{"formula": "a-Sn-Zn-O (Sn:Zn = 1:2) containing an H_i defect", "case": "structure 2, 154 atoms per cell", "xc": "HISS", "remark": "a learned potential made the glass; the activation energy is too high, to judge by measurements on In-Ga-Zn oxides", "long-range migration barrier from the deepest site (charge +1) [eV]": 1.79}